Relaxed structures from a DFT study of an N vacancy near the interface of SiO2 on the polar faces of Al0.25Ga0.75N

They can include metastable forms and reference structures, such as a clean host or a free molecule. Learned potentials proposed many of the starting structures, and made any amorphous part.

A periodic cell (Al40Ga118H12N149O146Si66, charge -1), relaxed in HSE06:
531
Lattice="11.0371 11.4701 0 -11.9201 11.4701 0 0.8757 -0.6175 24.9292" pbc="T T T"
N 2.128 8.795 0.235
N -3.005 7.172 0.486
N -3.43 18.652 0.506
N 1.857 20.299 0.464
N 4.601 10.998 0.601
N -6.866 11.063 0.609
N -2.091 4.143 0.691
N 3.286 5.73 0.729
N 0.134 6.447 0.691
N -6.069 7.92 0.707
N 5.412 7.955 0.679
N -2.526 15.631 0.708
N 2.847 17.161 0.735
N -0.284 17.909 0.726
N -0.757 9.565 0.849
N 1.431 11.847 0.849
N 5.781 16.337 0.758
N -5.701 16.387 0.776
N -1.109 1.132 0.948
N 1.032 3.397 0.86
N -3.711 10.32 0.856
N 7.78 10.32 0.869
N -10.04 11.884 0.883
N 6.768 13.342 0.89
N -4.709 13.384 0.89
N 0.588 14.85 0.873
N -1.165 21.032 0.86
N -1.563 12.601 0.951
N 3.678 14.103 0.988
N -7.793 14.171 0.97
Ga -3.465 5.395 1.249
Ga 1.908 7.062 1.226
Ga -1.2 7.711 1.231
Ga -7.39 9.296 1.23
Ga -1.633 19.181 1.246
Ga -0.335 4.703 1.33
Ga -4.269 8.507 1.312
Ga 7.184 8.52 1.314
Ga 3.869 9.222 1.281
Al 1.049 10.026 1.257
Al -10.426 10.062 1.292
Ga -8.179 12.326 1.329
Ga -3.904 16.888 1.264
Ga 1.479 18.487 1.28
Ga 2.785 3.993 1.433
Al 5.001 6.233 1.392
Al -2.006 10.852 1.45
Ga 6.31 11.517 1.379
Ga -5.136 11.561 1.361
Ga 3.304 12.232 1.359
Ga 8.553 13.85 1.419
Ga -2.916 13.866 1.422
Ga 2.35 15.406 1.441
Ga -0.767 16.158 1.355
Al 4.57 17.624 1.386
Al 0.59 1.659 1.467
Al 9.48 10.852 1.45
Al 0.154 13.098 1.457
Ga 5.452 14.607 1.512
Ga -6.022 14.661 1.518
N -3.451 5.446 3.241
N 1.957 7.005 3.239
N -1.216 7.718 3.212
N -7.371 9.227 3.231
N 1.075 9.984 3.186
N -1.634 19.19 3.226
N 0.67 21.452 3.21
N 0.635 1.652 3.33
N -0.311 4.696 3.281
N 5.005 6.312 3.309
N -4.325 8.484 3.261
N 7.181 8.498 3.272
N -2.044 10.793 3.321
N 9.461 10.798 3.325
N -5.15 11.568 3.312
N 6.347 11.555 3.328
N 3.334 12.219 3.331
N -8.19 12.334 3.299
N 0.199 13.098 3.324
N -0.746 16.155 3.3
N -3.884 16.93 3.256
N 4.564 17.68 3.286
N 1.539 18.472 3.266
N 2.817 4.016 3.368
N -2.945 13.879 3.364
N 8.534 13.876 3.362
N -6.014 14.704 3.429
N 5.466 14.661 3.425
N 2.381 15.435 3.376
Al 2.459 8.788 3.697
Ga 1.035 3.452 3.941
Ga -2.085 4.212 3.92
Al 3.263 5.781 3.906
Ga 0.167 6.49 3.867
Ga -2.97 7.218 3.89
Al -6.057 7.982 3.866
Ga -0.698 9.495 3.858
Ga -3.824 10.276 3.917
Ga 7.673 10.286 3.929
Ga -6.906 11.023 3.922
Ga -9.967 11.802 3.879
Ga 1.529 11.773 3.877
Ga -1.589 12.59 3.925
Ga 9.889 12.6 3.932
Ga 0.595 14.891 3.946
Ga -2.53 15.685 3.932
Al 5.876 16.432 3.921
Al -5.607 16.486 3.929
Al 2.825 17.196 3.913
Ga -0.271 17.946 3.881
Ga -3.397 18.699 3.902
Al 1.947 20.222 3.887
Ga -1.129 20.972 3.868
Al 5.469 8.087 3.978
Ga 4.645 10.82 4.021
Ga 6.767 13.33 3.978
Ga -4.714 13.357 3.972
Ga -7.799 14.14 3.952
Ga 3.695 14.057 3.954
N 2.442 8.746 5.738
N 3.247 5.76 5.813
N 0.193 6.458 5.845
N -2.954 7.246 5.845
N -6.06 8.024 5.779
N -0.697 9.511 5.807
N -9.975 11.812 5.826
N 1.506 11.811 5.827
N -5.587 16.445 5.826
N 5.888 16.442 5.819
N 2.796 17.223 5.816
N 1.968 20.207 5.816
N -1.134 20.983 5.819
N 1.002 3.451 5.875
N -2.028 4.222 5.871
N 5.46 8.004 5.866
N -3.853 10.309 5.875
N 7.639 10.315 5.896
N -6.877 11.009 5.888
N -1.597 12.583 5.862
N 9.889 12.588 5.87
N -4.726 13.311 5.907
N 6.767 13.318 5.918
N -7.802 14.124 5.892
N 3.678 14.119 5.895
N 0.557 14.91 5.88
N -2.475 15.687 5.879
N -0.246 17.92 5.857
N -3.38 18.72 5.859
N 4.627 11.052 6.005
Ga 2.785 3.97 6.449
Al -0.286 4.706 6.444
Al 1.945 7.005 6.383
Ga -1.17 7.743 6.446
Al -7.33 9.253 6.446
Al 4.165 9.268 6.426
Ga 1.085 10.017 6.412
Ga -2.039 10.779 6.437
Ga 2.345 15.423 6.449
Al 1.494 18.45 6.422
Ga 0.625 1.63 6.466
Ga -3.394 5.464 6.51
Ga 5.021 6.239 6.523
Ga -4.3 8.506 6.489
Ga 7.208 8.514 6.532
Ga 9.445 10.786 6.452
Al -5.15 11.558 6.479
Al 6.348 11.574 6.52
Ga -8.216 12.315 6.476
Ga 3.265 12.317 6.495
Ga 0.182 13.085 6.463
Ga -2.933 13.868 6.451
Ga 8.553 13.877 6.456
Ga -6.018 14.661 6.485
Ga 5.461 14.654 6.488
Al -0.73 16.163 6.451
Ga -3.834 16.939 6.52
Ga 4.575 17.715 6.496
Ga -1.603 19.214 6.462
Ga 0.623 21.504 6.453
N -0.287 4.67 8.331
N 1.94 6.968 8.301
N -0.73 16.136 8.338
N 1.496 18.432 8.328
N 0.659 1.582 8.413
N 2.816 3.923 8.387
N -1.198 7.769 8.395
N -7.293 9.231 8.361
N 4.188 9.227 8.364
N -10.402 10.095 8.421
N 1.075 10.088 8.394
N -2.036 10.767 8.376
N 9.455 10.77 8.392
N -5.155 11.578 8.376
N 6.347 11.586 8.414
N -8.241 12.357 8.433
N 0.21 13.047 8.41
N -2.938 13.856 8.372
N 8.548 13.861 8.378
N -6.048 14.7 8.443
N 5.43 14.7 8.447
N 2.374 15.39 8.389
N -1.632 19.241 8.412
N -3.438 5.444 8.465
N -6.411 6.246 8.493
N 5.069 6.24 8.514
N -4.34 8.481 8.456
N 7.155 8.486 8.491
N 3.229 12.362 8.456
N -3.878 16.916 8.476
Ga 0.131 6.468 8.916
Ga 2.394 8.764 8.894
Al 3.68 14.15 8.94
Al -7.798 14.151 8.932
Ga -0.316 17.93 8.935
Ga 1.949 20.232 8.908
Ga 1.04 3.395 9.027
Ga -2.053 4.171 9.01
Ga 3.28 5.69 9.02
Ga -0.691 9.536 9.047
Ga -3.815 10.281 8.988
Ga 7.677 10.287 9.017
Ga -6.911 11.041 9.014
Ga 4.573 11.039 9.002
Al -9.959 11.842 9.037
Al 1.513 11.833 9.027
Ga -1.607 12.571 8.959
Ga 9.878 12.577 8.968
Ga -4.707 13.38 9.013
Ga 6.78 13.389 9.029
Ga 0.597 14.857 9.028
Ga -2.498 15.635 9.013
Ga 2.844 17.152 9.023
Ga -2.958 7.239 9.093
Al -6.049 8.007 9.143
Al 5.431 8.009 9.147
Al -5.593 16.421 9.141
Al 5.885 16.422 9.132
Ga -3.393 18.708 9.114
Ga -1.132 21.008 9.073
N 0.163 6.489 10.844
N 2.365 8.688 10.833
N -7.828 14.196 10.772
N 3.65 14.198 10.779
N 1.925 20.16 10.847
N -2.038 4.109 10.922
N -3.781 10.29 10.907
N 7.707 10.293 10.932
N -1.619 12.585 10.863
N 9.866 12.59 10.873
N -2.481 15.574 10.925
N -0.278 17.955 10.86
N 0.997 3.311 10.975
N 3.207 5.725 11.009
N -2.939 7.242 11.035
N -6.944 11.021 11.005
N 4.538 11.02 11.005
N 1.543 11.849 10.982
N -9.926 11.857 10.991
N -4.661 13.383 10.963
N 6.821 13.39 10.978
N 0.555 14.776 10.976
N 2.769 17.192 11.008
N -6.13 8.079 11.136
N 5.352 8.078 11.144
N -0.649 9.576 11.052
N -5.6 16.4 11.103
N 5.877 16.403 11.095
N -3.374 18.709 11.055
N -1.085 21.049 11.075
Al 1.881 6.956 11.154
Al 1.443 18.423 11.157
Ga 3.353 12.457 11.447
Al 0.553 1.543 11.548
Ga -0.274 4.678 11.509
Ga 1.176 10.041 11.538
Ga -2.041 10.828 11.514
Ga 9.443 10.835 11.536
Ga -5.122 11.582 11.506
Ga 6.355 11.586 11.514
Ga -8.118 12.466 11.47
Al 0.108 13.005 11.541
Al -2.894 13.836 11.539
Al 8.588 13.843 11.546
Ga -0.717 16.139 11.515
Ga 2.753 3.895 11.639
Al -7.53 9.333 11.65
Al 3.947 9.331 11.641
Ga -10.298 10.049 11.553
Ga -6.093 14.55 11.571
Ga 5.384 14.552 11.581
Ga 2.31 15.36 11.644
Ga -3.313 5.407 11.653
Ga -1.139 7.738 11.716
Ga -4.254 8.54 11.671
Ga 7.227 8.542 11.684
Ga -3.753 16.873 11.663
Ga -1.577 19.206 11.738
Ga 4.976 6.219 11.795
Ga 4.536 17.687 11.79
O -6.829 13.47 13.029
O 4.651 13.477 13.036
O -8.775 9.72 13.111
O 2.698 9.7 13.095
O 0.24 0.95 13.165
H 2.806 3.786 13.163
O -0.102 5.156 13.246
H -0.93 7.854 13.236
O -0.208 12.416 13.157
O -2.605 13.601 13.23
O 8.884 13.611 13.237
H 2.357 15.26 13.169
O -4.988 11.393 13.275
O 6.497 11.4 13.284
O -0.544 16.611 13.254
H -1.358 19.32 13.256
O -2.788 5.252 13.372
O -3.95 8.917 13.439
O -3.229 16.717 13.381
O 7.537 8.92 13.451
O 4.974 6.061 13.626
O 4.53 17.531 13.62
O -2.398 11.04 13.713
O 9.086 11.049 13.727
Si -1.622 12.548 13.934
Si 9.863 12.557 13.943
Si -3.979 10.409 14.02
Si 7.503 10.413 14.029
Si -1.4 5.243 14.18
Si -1.841 16.7 14.187
Si -6.709 13.742 14.639
Si 4.771 13.748 14.643
O 3.284 7.698 14.689
Si -8.472 9.271 14.692
Si 3.002 9.275 14.68
O 2.824 19.16 14.665
O -5.539 14.883 14.793
O 5.938 14.893 14.787
O -7.091 10.039 14.946
O 4.371 10.069 14.924
Si 4.147 6.352 14.976
Si 3.695 17.82 14.964
O -8.187 14.173 15.136
O -1.305 4.011 15.218
O 3.009 5.217 15.242
O -1.402 6.556 15.166
O 3.295 14.176 15.153
O -1.753 15.465 15.22
O 2.558 16.685 15.23
O -1.832 18.01 15.177
O -0.84 1.465 15.476
O -4.552 10.477 15.543
O 6.921 10.474 15.549
O -1.289 12.921 15.469
O -6.306 12.482 15.552
O 5.185 12.493 15.56
O 1.163 3.234 15.687
O 0.718 14.689 15.675
Si 2.699 3.737 15.818
O -9.604 9.546 15.817
O 1.844 9.551 15.777
Si 5.379 10.923 15.849
Si 2.248 15.209 15.816
O -3.735 5.583 15.895
Si -6.092 10.918 15.859
O -4.165 17.042 15.908
Si -0.404 2.955 16.003
Si -0.847 14.408 15.999
Si -4.792 15.529 16.086
Si 6.68 15.54 16.078
O 5.058 6.547 16.344
O -6.435 6.556 16.333
Si -2.544 6.661 16.285
Si -2.973 18.123 16.296
O 8.637 8.248 16.532
O -2.867 8.252 16.528
O -0.601 9.656 16.62
O -3.772 14.464 16.745
O 7.705 14.481 16.738
O -1.006 21.112 16.657
Si 0.929 9.392 17.122
O -5.978 15.717 17.176
O 5.492 15.726 17.167
Si 0.522 20.856 17.166
Si -2.035 9.386 17.348
O 4.915 10.567 17.345
O 2.997 3.764 17.383
Si 9.467 9.379 17.36
O -6.548 10.582 17.363
O 2.519 15.263 17.385
O -0.85 3.052 17.569
O -2.906 10.727 17.642
O 8.605 10.729 17.634
O -1.287 14.504 17.566
Si 5.593 5.742 17.682
O -2.021 6.167 17.735
Si 5.143 17.222 17.669
O -2.454 17.636 17.75
O 1.032 7.932 17.866
O 0.634 19.401 17.919
Si -2.403 2.961 18.074
Si -2.837 14.419 18.078
O -10.049 10.531 18.235
O 1.395 10.546 18.18
O -4.566 6.27 18.492
O 6.921 6.258 18.508
Si 3.119 4.598 18.739
O 4.383 5.615 18.734
Si 2.681 16.073 18.749
O 3.938 17.099 18.726
O -1.608 8.911 18.839
O 1.808 5.53 18.915
Si -3.054 5.772 18.919
Si -6.544 11.021 18.918
Si 4.939 11.003 18.9
O -3.025 13.044 18.88
O 8.442 13.051 18.865
Si -3.485 17.232 18.932
O -2.052 20.373 18.857
Si -3.455 11.501 18.978
Si 8.031 11.503 18.962
O 1.379 17.004 18.984
O -2.892 4.16 19.064
O 4.046 12.347 19.09
O -7.443 12.362 19.108
O -3.323 15.62 19.066
Si 1.355 7.054 19.221
O -5.026 11.422 19.214
O 6.461 11.399 19.18
Si 0.939 18.531 19.282
Si 1.23 11.096 19.709
O 3.358 3.424 19.811
O -7.033 9.734 19.794
O 4.454 9.714 19.773
Si -10.237 11.084 19.763
O 2.952 14.887 19.797
O 2.599 7.8 19.919
O 1.662 12.637 19.932
O 2.101 1.159 19.976
O 2.175 19.272 20.008
O -0.299 10.879 20.147
Si -8.342 13.319 20.08
Si 3.149 13.307 20.059
O 0.08 6.871 20.227
Si -1.521 9.835 20.176
Si 9.95 9.833 20.19
O 11.189 10.856 20.18
O -2.581 6.502 20.271
O -2.822 10.768 20.276
O 8.663 10.786 20.269
O -3.004 17.947 20.29
O -0.341 18.364 20.281
Si -8.209 9.096 20.72
Si 3.249 9.079 20.661
O 2.13 10.239 20.726
O -9.342 10.242 20.806
Si -1.293 7.117 21.043
Si -1.735 18.59 21.068
O -1.411 8.712 21.309
O -1.884 20.182 21.326
O 3.914 13.337 21.472
O -7.569 13.36 21.491
O -6.149 11.216 22.117
O 5.334 11.188 22.119
O -7.842 8.644 22.239
O 3.552 8.607 22.183
O -1.415 6.45 22.545
Si -6.673 12.643 22.608
Si 4.794 12.608 22.596
O -1.825 17.935 22.575
O 1.372 7.334 23.091
O 6.155 8.619 23.101
O -5.351 8.637 23.199
O 4.912 15.675 23.229
O 5.306 4.135 23.266
O -0.022 4.281 23.292
O -0.456 15.759 23.307
O 1.122 18.779 23.268
O -1.274 1.912 23.386
O -2.718 4.084 23.396
O 2.736 4.767 23.355
O -4.093 6.264 23.406
Si 2.525 8.392 23.445
O -5.468 13.411 23.375
O -1.73 13.397 23.404
O 5.977 13.401 23.373
O -3.153 15.574 23.417
O 2.312 16.17 23.358
O -4.515 17.722 23.409
O 1.544 0.862 23.521
O 4.721 6.583 23.518
O 1.92 9.92 23.544
O -2.747 8.338 23.568
O 8.732 8.331 23.59
Ga 5.994 10.332 23.562
Ga -5.47 10.378 23.551
O -1.159 10.363 23.632
O -3.729 10.908 23.594
O 7.74 10.892 23.598
O 1.09 12.404 23.559
O 4.222 18.08 23.571
Si 2.27 19.84 23.566
Ga 1.15 5.607 23.657
Si -2.538 6.751 23.676
O -9.439 9.862 23.691
O 10.324 10.347 23.651
O 3.657 12.141 23.72
O -7.8 12.152 23.747
Ga -4.923 15.207 23.749
Ga 6.561 15.16 23.738
Ga 0.751 17.037 23.703
Si -2.968 18.217 23.696
Si -1.283 3.454 23.804
Si 6.154 7.249 23.842
Si -1.723 14.938 23.822
Ga -0.203 0.587 23.899
Si 4.198 5.089 23.858
Si -5.341 7.231 23.862
Ga -0.651 12.071 23.901
Si 3.761 16.538 23.864
Si -2.623 9.86 24.017
Si 8.851 9.856 24.031
Si 2.253 11.421 24.024
Si -9.196 11.417 24.055
H 1.939 2.761 24.766
H 0.061 9.048 24.76
H -3.872 12.743 24.795
H 7.605 12.684 24.796
H 1.49 14.205 24.778
H -0.35 20.514 24.771
H 4.634 13.494 24.903
H -6.826 13.594 24.887
